First-principles data

We ran r²SCAN on MgAs2 (No. 98) and found that its relative mass loss Δm/m_0 for the first As removal step is 57.4 %.